Within PBEsol ΔSCF on r2SCAN+rVV10 geometries, a C atom (in a molecule with no bond to the surface; bonded to 2 H, N and C; one of 2 alike) of intact adsorbed SiMe3(NEt2) on OH-terminated amorphous Al₂O₃ (7.2 OH nm⁻²) (adsorbate coverage of 0.90 per nm²) (remark: not checked against measurements; one small patch, and a learned potential made the glass; the surface is metastable, as it has a lower form) is found to have a core-level C 1s binding-energy shift (relative to C bonded to 2 H, N and C in gaseous SiMe3(NEt2)) of -0.46 eV.
A C atom (bonded to 2 O and C) of intact adsorbed acetic acid on fluorinated anatase TiO2(101), with 5.2 terminal F and 5.2 bridging F per nm² (coverage 0.86 per nm²) was studied in r2SCAN ΔSCF on r2SCAN+rVV10 geometries (remark: not checked against measurements; less sure, as electrons probably drifted into a level that the hole pulls down), where its C 1s BE shift (reference: C attached to C and 2 O in AcOH vapor) equals 0.70 eV and its core-hole screening contribution to the C 1s binding energy shift with respect to C bound to 2 O and another C in gaseous AcOH equals -1.81 eV.
Within r2SCAN ΔSCF on HSE06 geometries, a C atom (bonded to 1 H at 1.08 Å, 1 C at 1.55 Å and 2 Si at 1.85 to 1.93 Å; 1.2 Å from the defect's centre; 1.5 Å into the 4H-SiC from the interface at the Si face (0001) of 4H-SiC) at a regular C-C bond with added 2 F (charge 0; 0.4 Å into the 4H-SiC from the interface at the Si face (0001) of 4H-SiC) in a stack of 4H-SiC/SiO₂ heterostructure formed on the polar faces (model no. 4) (remark: atoms' shifts narrowly missed their lab check; one small model of the interface; a bond of the stack has broken; the named bond stays whole, and another breaks) is found to have a C 1s CLS vs. the mean BE inside defect-free 4H-SiC of 0.47 eV.
A C atom (bonded to 2 H, N and C; C-N 1.46 Å, C-C 1.53 Å; one of 3 alike) of intact adsorbed Hf(NEtMe)4 on fluorinated monoclinic HfO2(-111), with 18.3 F per nm² (coverage 0.76 per nm²) was studied in r2SCAN ΔSCF on r2SCAN+rVV10 geometries (remark: not checked against measurements; the surface is metastable, as it has a lower form; a bond of the surface opens), where its C 1s CLS relative to C bonded to 2 H, one N and one C in an isolated Hf(NEtMe)4 molecule equals 0.84 eV, its initial-state contribution to the C 1s core-level shift relative to C bonded to 2 H, N and C in gaseous Hf(NEtMe)4 equals 1.55 eV and its final-state effect on the C 1s core-level binding-energy shift relative to C bonded to 2 H, N and C in gas-phase tetrakis(ethylmethylamido)hafnium (TEMAH) equals -0.71 eV.
Within r2SCAN ΔSCF on r2SCAN+rVV10 geometries, a C atom (in C9H24HfN3; bonded to 3 H and N; one of 3 alike) of the adsorbed product of the step Hf(NEtMe)4 → Hf(NEtMe)3* + NEtMe* on bare Si(100), with buckled dimers (p(2×2)) (coverage 0.85 per nm²) (remark: not checked against measurements; the product may have lower forms) is found to have a C 1s binding-energy shift relative to gas-phase Hf(NEtMe)4 (C bonded to 3 H and N), averaged over 4 atoms of this kind of 0.19 eV, an initial-state part of the C 1s shift relative to C bonded to 3 H and N in gaseous Hf(NEtMe)4, a mean over 4 such atoms of 1.71 eV and a ΔE_FS(C 1s) vs. ⟨C(3 H, N)⟩ over 4 atoms in Hf(NEtMe)4(g) of -1.52 eV.
A C atom (bonded to 3 C and Ga; one of 3 alike) of intact adsorbed Ga(tBu)3 on low-cristobalite SiO₂ (101) facet terminated by single silanols at 4.9/nm² (adsorbate coverage of 0.61 per nm²) was studied in r2SCAN ΔSCF on r2SCAN+rVV10 geometries (remark: not checked against measurements), where its core-level C 1s binding-energy shift (relative to C bonded to 3 C and Ga in gaseous Ga(tBu)3) equals -0.69 eV, its initial-state part of the C 1s shift (relative to C bonded to 3 C and Ga in gaseous Ga(tBu)3) equals -0.19 eV and its final-state (screening) part of the C 1s shift (relative to C bonded to 3 C and Ga in gaseous Ga(tBu)3) equals -0.50 eV.
Within RPBE ΔSCF on r2SCAN+rVV10 geometries, a C atom (in C6H18N3Sn; bonded to 3 H and N; one of 6 alike) of the adsorbed product of the step Sn(NMe2)4 → Sn(NMe2)3* + NMe2* on bare TiN(100) (coverage 0.86 per nm²) (remark: not checked against measurements; the product may have lower forms; the hole is probably overscreened in this small cell) is found to have a C 1s BE shift vs. C bonded to 3 H and N in Sn(NMe2)4(g) (WF of adsorbate-free surface added) of -2.02 eV.
A C atom (in C6H23HfN6Ti; bonded to 3 H and N; one of 6 alike) of the adsorbed product of the step Hf-N-H* + Ti(NMe2)4 → Hf-N-Ti(NMe2)3* + HNMe2 (earlier: HfCl4 binds at N-H and loses Cl as HCl, then NH3 replaces the grafted group's Cl with NH2, releasing HCl (three times)) on β-Si₃N₄ (0001) with surface densities of 6.0 nm⁻² for NH₂ and 6.0 nm⁻² for NH (adsorbate coverage of 0.67 per nm²) was studied in HSE06 ΔSCF on r2SCAN+rVV10 geometries (remark: not checked against measurements; the product may have lower forms), where its ΔBE(C 1s) referenced to C with 3 H neighbors and one N neighbor in gaseous Ti(NMe2)4, 8-atom average equals -1.86 eV.
Within PBEsol ΔSCF on r2SCAN+rVV10 geometries, a C atom (bonded to H and 2 C; one of 3 alike) of intact adsorbed HfCp(NMe2)3 on monoclinic ZrO₂(-111) hydroxylated to 4.5 bridged OH groups/nm² (adsorbate coverage of 0.75 per nm²) (remark: not checked against measurements; partly dissociated, with a bond stretched by over 18%; at best metastable, as a reacted form is lower; a bond of the surface opens) is found to have a C 1s XPS chemical shift vs. C bonded to H, 2 C and Hf in the free HfCp(NMe2)3 molecule of -1.62 eV.
A C atom (bonded to H and 2 C; one of 5 alike) of intact adsorbed aniline on bare β-Ga₂O₃ (010) surface (adsorbate coverage of 0.73 per nm²) was studied in HSE06 ΔSCF on r2SCAN+rVV10 geometries (remark: not checked against measurements; the surface is metastable, as it has a lower form), where its C 1s core-level shift (CLS) vs. C bonded to H and 2 C in gas-phase aniline, averaged over 5 such atoms equals 1.11 eV.
Within r2SCAN ΔSCF on r2SCAN+rVV10 geometries, a C atom (bonded to 3 C and As) of intact adsorbed AsH2(tBu) on pristine copper (111) substrate (adsorbate coverage of 1.14 per nm²) (remark: not checked against measurements; the hole is probably overscreened in this small cell) is found to have a core-level C 1s binding-energy shift (relative to C bonded to 3 C and As in gaseous AsH2(tBu), after adding the adsorbate-free surface's work function) of -0.62 eV and a final-state (screening) part of the C 1s shift (relative to C bonded to 3 C and As in gaseous AsH2(tBu), after adding the adsorbate-free surface's work function) of -2.13 eV.
A C atom (bonded to 3 H and N; one of 4 alike) of intact adsorbed Hf(NEtMe)4 on pristine tungsten (110) substrate (adsorbate coverage of 0.67 per nm²) was studied in RPBE ΔSCF on r2SCAN+rVV10 geometries (remark: not checked against measurements), where its core-level C 1s binding-energy shift (relative to C bonded to 3 H and N in gaseous Hf(NEtMe)4, a mean over 4 such atoms, after adding the adsorbate-free surface's work function) equals -0.60 eV.
A C atom (bonded to O and Co; one of 2 alike) of intact adsorbed dicobalt hexacarbonyl tert-butylacetylene on TiSi₂(001) (Strukturbericht C54, clean surface) (adsorbate coverage of 0.64 per nm²) was studied in r2SCAN ΔSCF on r2SCAN+rVV10 geometries (remark: not checked against measurements; the thin slab distorts; the surface is metastable, as it has a lower form; partly dissociated, with a bond stretched by over 18%), where its core-level C 1s binding-energy shift (relative to C bonded to O and Co in gaseous CCTBA, a mean over 6 such atoms, after adding the adsorbate-free surface's work function) equals -3.30 eV, its initial-state part of the C 1s shift (relative to C bonded to O and Co in gaseous CCTBA, a mean over 6 such atoms, after adding the adsorbate-free surface's work function) equals -0.97 eV and its final-state (screening) part of the C 1s shift (relative to C bonded to O and Co in gaseous CCTBA, a mean over 6 such atoms, after adding the adsorbate-free surface's work function) equals -2.33 eV.
Within r2SCAN ΔSCF on r2SCAN+rVV10 geometries, a C atom (in C2H6In; bonded to 3 H and In; C-In 2.17 Å) of the adsorbed product of the step O-H* + InMe3 → O-InMe2* + CH4 on hydroxylated bixbyite Y2O3(111), with 3.1 bridging OH per nm² (coverage 0.52 per nm²) (remark: not checked against measurements; the product may have lower forms) is found to have a C 1s core-electron binding energy shift (ΔCEBE) from C attached to 3 H and one In in gaseous Me3In of -1.67 eV, an initial-state C 1s binding energy shift vs. C bonded to 3 H and In in gas-phase InMe3 of -0.65 eV and a final-state contribution to the C 1s core-level shift vs. C bonded to 3 H and In in gas-phase InMe3 of -1.02 eV.
Within r2SCAN ΔSCF on r2SCAN+rVV10 geometries, a C atom (bonded to H and 2 C, and to Mo of the surface; C-C 1.43 to 1.46 Å, C-surface Mo 2.25 Å; one of 2 alike) of intact adsorbed benzotriazole on pristine molybdenum (110) substrate (adsorbate coverage of 0.89 per nm²) (remark: not checked against measurements) is found to have a core-level C 1s binding-energy shift (relative to C bonded to H and 2 C in gaseous benzotriazole, a mean over 2 such atoms, after adding the adsorbate-free surface's work function) of -1.85 eV, an initial-state part of the C 1s shift (relative to C bonded to H and 2 C in gaseous benzotriazole, a mean over 2 such atoms, after adding the adsorbate-free surface's work function) of 0.91 eV and a final-state (screening) part of the C 1s shift (relative to C bonded to H and 2 C in gaseous benzotriazole, a mean over 2 such atoms, after adding the adsorbate-free surface's work function) of -2.76 eV.
A C atom (bonded to 3 H and F) of intact adsorbed CH3F on Ru(0001) with a quarter monolayer of atomic oxygen adsorbed at hcp hollows in a (2×2) arrangement (adsorbate coverage of 0.99 per nm²) was studied in RPBE ΔSCF on r2SCAN+rVV10 geometries (remark: not checked against measurements), where its C 1s CLS (reference: C bonded to 3 H and F in CH₃F gas, WF of the adsorbate-free surface added) equals -1.76 eV.